Calculations on anti-B-sesquioxide-type Mg₃N₂ with DFT (PBEsol) (remark: doubtful) yield a hole mass (harmonic mean over directions) of 1.228 m_e.
With SOGGA, we obtain for RbBrF2 (space group R-3m) a volume of 26.9 Å³ per atom.
Calculations on Ti₂Fe₂Ir₂SnAl (space group P4̄m2, tetragonal) (ε_[110] = -3%, uniaxial) with DFT (PBEsol) yield a volume of 13.7 Å³ per atom.
With hybrid DFT (HSE06), we obtain for MnFe3PtNi3 (space group Cm) (+3.6% shear strain between [010] and [001]) (remark: not the ground state) a net magnetic moment of 2.01 μB per atom.
With DFT (PBEsol), we obtain for Sr₂ZrSnO₆ (space group C2/m, monoclinic) a shear modulus (Hill average) of 78.50 GPa, a Young's modulus (Hill average) of 202.1 GPa, a Poisson's ratio (Hill average) of 0.287, a longitudinal speed of sound in a polycrystal of 6.659 km/s and a transverse speed of sound in a polycrystal of 3.637 km/s.
With r2SCAN0, we obtain for CaIn₂SrCl₆ (space group R3, rhombohedral) a calculated band gap of 5.57 eV.
With revTPSS, we obtain for Ba2ScBiSn2O9 (space group Cmmm) a calculated smallest direct gap of 2.460 eV.
With WC, we obtain for Rh2CoNiAl4 (space group P4/mmm) a calculated band gap of 0.00 eV.
With MS0, we obtain for FeGe₂ (space group P4/mmm, tetragonal) (collinear AFM, moments changing sign from one (001) plane to the next) a net magnetic moment of 0.00 μB per atom.
Calculations on Ni2AgCuIn2 (space group P3m1) with MACE-MPA-0 (machine-learned potential) yield a shear modulus (Hill average) of 18.59 GPa, a Young's modulus (Hill average) of 52.81 GPa, an elastic constant C11 of 175.6 GPa, an elastic constant C12 of 94.09 GPa, an elastic constant C13 of 74.60 GPa and an elastic constant C33 of 164.8 GPa.
With PET-OMat-S (machine-learned potential), we obtain for NbCr4Mo5 (space group P4/mmm) a lowest optical phonon at the zone centre (negative if imaginary) of 62.42 cm⁻¹.
With DFT (PBEsol), we obtain for Li₃SbSe₄ (space group I4/mmm, tetragonal) a density of states within about 0.2 eV of the Fermi level of 0.680 states/eV per atom.
With DFT (r2SCAN), we obtain for HfMoNiGa₅ (space group Pmm2, orthorhombic) a formation energy of -0.28 eV per atom.
With DFT (PBEsol), we obtain for KLiWO4 (space group I-4) an elastic constant C33 of 30.01 GPa, an elastic constant C44 of 3.64 GPa, a Poisson's ratio (Hill average) of 0.408, a longitudinal speed of sound in a polycrystal of 2.970 km/s, a transverse speed of sound in a polycrystal of 1.170 km/s and an elastic Debye temperature of 147.7 K.
With DFT (PBEsol), we obtain for WSiO₄ (space group Pmmm, orthorhombic) (Pmm2 configuration, 50% heteroatomic pairs) a density of states within about 0.4 eV of the Fermi level of 0.365 states/eV per atom.
With MACE-MPA-0 (machine-learned potential), we obtain for B₅PAs₃Sb (space group R3m, rhombohedral) a formation energy of 0.06 eV per atom.